## Cu1 Hf1 Li1 S4 Zn1 [P222, No. 16]
DFT-LDA results
average volume per atom: 19.2 Å3/atom

## Ni5 Sc4 Zn1 (110) [P4/mmm, No. 123], t_film = 8.8 Å
HSEsol results
remark: doubtful: it includes the strain energy of another functional's geometry
surface energy γ: 1.42 J/m2

## Pb5Sn3SSe7 [Pm], neutral Se-on-Pb antisite (site 2 of 5), 32-atom cell, from the pure elements
TM results
remark: doubtful: it includes the strain energy of another functional's geometry
formation energy E_f: 1.90 eV

## Ir2 Lu1 Ti2 [Fmmm, No. 69]
SevenNet-0 (machine-learned potential) results
remark: doubtful: it relaxed to a cell whose proportions differ from the given one's by over 8%
bulk modulus: 138 GPa